bilayer of α-In2Se3 (fourfold side down) in AbBcA BaAcB stacking, stacking listed bottom to top, anions in uppercase by HSE06 on r2SCAN+rVV10 geometries (remark: not checked against measurements; a layer's own planes slip at some shifts, so it may keep its form only by symmetry) -> VBM vs. upper vacuum level (at 0.30 of Γ→M) -6.956 eV, fraction of the VBM state localized on layer 1 from the bottom 0.00 %, fraction of the VBM state localized on layer 2 from the bottom 100 %, Γ-point CB edge position vs. top vacuum level -6.755 eV, proportion of the conduction-band-edge state localised in layer 1 from the bottom 94 %, proportion of the conduction-band-edge state localised in layer 2 from the bottom 6 %